First-principles data

crystal, system, theory, remark, "core-level Ru 3d5/2 binding energy (from the Fermi level, calibrated to one measured line) [eV]", core-level Ru 3d5/2 binding-energy shift (relative to the substrate's own line) [eV]
clean Ru(0001) surface, "surface Ru atom (bonded to 9 Ru, and to O of the adsorbate; level with the adsorbate-free surface's top heavy atom; one of 3 alike) beside intact adsorbed Ru(acac)3, 0.63 nm⁻² coverage", PBEsol ΔSCF on r²SCAN+rVV10 geometries, "its lab check passed, but had no case like this; partly dissociated, with a bond stretched by over 18%", 279.93, -0.07